Computed values

r²SCAN run on Hf2CAs in P63/mmc finished: bandgap calculated with spin–orbit coupling (SOC) = 0.00 eV
r2SCAN+U run on IrFeCuO6 in #15 finished: V/N = 10 A^3/atom
r²SCAN run on Fe2YC2 in #139 finished: E_form = -0.1 eV/atom
r²SCAN run on Ga4Cr3 in #12 finished: mean Bader effective charge QB of Cr = 0.41 e, mean Bader effective charge QB of Ga = -0.31 e